{"compound": "ordered Hf0.2Zr0.8N", "space_group": "R-3m", "method": "GGA-PBEsol", "energy of formation [eV per atom]": -1.97}
{"compound": "Au4ZrLu", "space_group": "C2/m", "method": "GGA-PBE", "lowest optical phonon at the zone centre (negative if imaginary) [cm⁻¹]": 67.53}
{"compound": "4Hb-TaSe2", "system": "2D sheet, 1 monolayer", "method": "PBE+D3(BJ)", "cleavage energy [J/m²]": 0.68}
{"compound": "AlLuO3", "space_group": "R-3c", "method": "SCAN", "volume [Å³ per atom]": 9.7}
{"compound": "HfMoN2", "space_group": "P-6m2", "system": "(11-20) surface, 7.4 Å film", "method": "GGA-PBEsol", "mean distance to the nearest neighbour [Å]": 2.091, "distance between the film's outermost nuclei [Å]": 6.030, "shortest distance between two atoms [Å]": 2.015}
{"compound": "NiCoFe", "space_group": "I4mm", "system": "V_{Ni}⁰ defect, supercell size: 27 atoms", "method": "GGA-PBE", "mean outward shift of the defect site's first shell of neighbours [Å]": -0.026, "largest shift of a host atom [Å]": 0.062}
{"compound": "(110) B20 NiSi surface", "system": "t_film = 9.5 Å", "method": "GGA-PBE", "remark": "doubtful: it includes the strain energy of another functional's geometry", "surface energy [J/m²]": 0.92}
{"compound": "IrCoAl4", "space_group": "P4/mmm", "system": "neutral Ir vacancy, 24-atom cell, from the pure elements", "method": "GGA-PBE", "remark": "doubtful: it includes the strain energy of another functional's geometry", "defect formation energy [eV]": 2.69}
{"compound": "HfZr3N4", "space_group": "Pm-3m", "method": "PET-OMAD-S (machine-learned potential)", "transverse speed of sound in a polycrystal [km/s]": 3.953, "elastic Debye temperature [K]": 576.8}
{"compound": "(001) Fe2MoB4 surface", "space_group": "Immm", "system": "t_film = 12.5 Å", "method": "GGA-PBEsol", "net moment [μB per atom]": 0.32}
{"compound": "Ca4Sb2Se", "space_group": "P-6m2", "method": "PBE+D3", "calculated widest gap near the Fermi level [eV]": 1.081, "calculated gap between filled and empty levels [eV]": 1.081}
{"compound": "WMn3", "space_group": "Fm-3m", "method": "GGA-PBEsol", "remark": "doubtful", "net moment [μB per atom]": 0.74}